rhombohedral SrBi2Al2O7 (R32, rhombohedral), Ge_{Al} defect, 1 in 8
functional: LAK
remark: doubtful: it includes the strain energy of another functional's geometry
substitution energy: 5.12 eV

15R-ZnS, Ag_{Zn} defect (site 4 of 5), 1 in 15
functional: r²SCAN+rVV10
substitution energy: 2.66 eV

CoTeS, P_{S} defect in a sheet, 1 in 12
functional: DFT-PBEsol
remark: doubtful
substitution energy: 0.54 eV

trigonal ordered Sr0.5Ca0.5Si2 (P-3m1, trigonal), Na_{Ca} defect, 1 in 4
functional: WC
remark: doubtful: it includes the strain energy of another functional's geometry
substitution energy: 1.39 eV